a (110) superlattice of rutile TiO2 and HfO2, 1 and 1 cation planes in turn, stress-free, space group Pm, the ideal rutile cell's axes a ≤ b | PBEsol on r2SCAN+rVV10 geometries (remark: not checked against measurements) | mean Born effective charge of O along a: -2.73 e | mean Born effective charge of O along b: -2.73 e | mean Born effective charge of O along c: -3.24 e
rocksalt-structured MgO/BeO superlattice with (110) interfaces, repeat unit of 2 then 1 cation planes, zero applied stress, space group P21/m, axes a ≤ b of the pseudocubic cell | PBEsol on r2SCAN+rVV10 geometries (remark: not checked against measurements) | mean Born effective charge of O along a: -1.93 e | mean Born effective charge of O along b: -1.93 e | mean Born effective charge of O along c: -1.90 e
rutile TiO2 with 1 Be for Ti and 1 O vacancy in 16 formula units, lowest arrangement found, stress-free, space group P1, the ideal rutile cell's axes a ≤ b | PBEsol on r2SCAN+rVV10 geometries (remark: not checked against measurements; the rutile cell is partly reconstructed; the rutile cell can't hold a distortion that may lower it) | mean Born effective charge of O along a: -2.82 e | mean Born effective charge of O along b: -2.85 e | mean Born effective charge of O along c: -3.47 e
SrHfO3 perovskite, (111)-oriented film under -2% biaxial strain, space group P21/c, pseudocubic setting with a ≤ b ≤ c | PBEsol on r2SCAN+rVV10 geometries (remark: not checked against measurements) | mean Born effective charge of O along a: -2.74 e | mean Born effective charge of O along b: -2.74 e | mean Born effective charge of O along c: -2.74 e
(Al, Nb) co-doped CaTiO3 perovskite (1 Al and 1 Nb on Ti sites per 8 f.u.), lowest-energy config. found, stress = 0, SG P-1, pseudocubic a ≤ b ≤ c | PBEsol on r2SCAN+rVV10 geometries (remark: not checked against measurements) | mean Born effective charge of O along a: -2.99 e | mean Born effective charge of O along b: -2.99 e | mean Born effective charge of O along c: -2.99 e
a (111) superlattice of perovskite SrTiO3 and LaAlO3, 3 and 1 cation planes in turn, stress-free, space group P1, pseudocubic axes a ≤ b ≤ c | PBEsol on r2SCAN+rVV10 geometries (remark: not checked against measurements) | mean Born effective charge of O along a: -2.92 e | mean Born effective charge of O along b: -2.94 e | mean Born effective charge of O along c: -2.94 e
Sc-doped rutile TiO2 with 2 Sc replacing Ti and 1 O vacancy per 8 formula units, lowest-energy configuration found, (110) film under +2% biaxial strain, space group Imm2, ideal rutile axes with a ≤ b | PBEsol on r2SCAN+rVV10 geometries (remark: not checked against measurements; for one orientation of the dopants) | mean Born effective charge of O along a: -2.74 e | mean Born effective charge of O along b: -2.74 e | mean Born effective charge of O along c: -3.16 e
anatase-phase TiO2 with 1 Ti replaced by Al and 1 O replaced by F in a cell of 8 formula units, lowest-energy ordering found, mechanically free, monoclinic Cm, ideal anatase axes chosen so that a ≤ b | PBEsol on r2SCAN+rVV10 geometries (remark: not checked against measurements) | mean Born effective charge of O along a: -2.92 e | mean Born effective charge of O along b: -3.16 e | mean Born effective charge of O along c: -2.62 e | mean Born effective charge of F along a: -2.18 e | mean Born effective charge of F along b: -0.78 e | mean Born effective charge of F along c: -1.63 e
rutile TiO2 with 2 Bi for Ti and 1 O vacancy in 12 formula units, lowest arrangement found, stress-free, space group Pm, the ideal rutile cell's axes a ≤ b | PBEsol on r2SCAN+rVV10 geometries (remark: not checked against measurements; the rutile cell is partly reconstructed; the rutile cell can't hold a distortion that may lower it; its symmetry isn't settled) | mean Born effective charge of O along a: -2.85 e | mean Born effective charge of O along b: -2.85 e | mean Born effective charge of O along c: -3.15 e
SrZrO3 perovskite, (001) thin film at a biaxial misfit strain of +1%, Pnma symmetry, a ≤ b in pseudocubic notation | PBEsol on r2SCAN+rVV10 geometries (remark: not checked against measurements) | mean Born effective charge of O along a: -2.81 e | mean Born effective charge of O along b: -2.81 e | mean Born effective charge of O along c: -2.81 e
anatase TiO2 with 1 Ti replaced by Ge in a supercell of 8 formula units, space group P-42m, zero stress, ideal anatase axes with a ≤ b | PBEsol on r2SCAN+rVV10 geometries (remark: not checked against measurements) | mean Born effective charge of O along a: -3.07 e | mean Born effective charge of O along b: -3.07 e | mean Born effective charge of O along c: -2.74 e
anatase cell of 12 TiO2 units in which indium replaces 2 of the titanium atoms and 1 oxygen atom is missing, space group P1, fully optimized lattice, most stable atomic arrangement found, axes referred to ideal anatase with a ≤ b | PBEsol on r2SCAN+rVV10 geometries (remark: not checked against measurements) | mean Born effective charge of O along a: -2.97 e | mean Born effective charge of O along b: -2.64 e | mean Born effective charge of O along c: -2.66 e